DFT results

| crystal | system | theory | result |
|---|---|---|---|
| COOH on the Si/Ti-terminated C54 TiSi2(131) surface (a < b < c setting) | - | rev-vdW-DF2 | minimum adsorbate–surface O–Ti distance 1.96 angstrom; minimum adsorbate–surface C–Si distance 1.86 angstrom; minimum adsorbate–surface C–Ti distance 2.37 angstrom; longest O–C bond in the adsorbed species 1.40 angstrom; r(O–H) within the adsorbate 0.99 angstrom |
| iPrOH adsorbed on fluorinated anatase TiO2(101), with 5.2 terminal F and 5.2 bridging F per nm² | coverage 0.86 per nm², intact | r2SCAN+rVV10 | shortest O-Ti bond length between adsorbate and surface 2.15 angstrom; closest H···F hydrogen-bonding contact, adsorbate O-H as donor 1.84 angstrom; largest change in C–O bond distance upon adsorption 0.045 angstrom; largest change in O–H bond distance upon adsorption 0.013 angstrom; largest change in C–H bond distance upon adsorption -0.012 angstrom |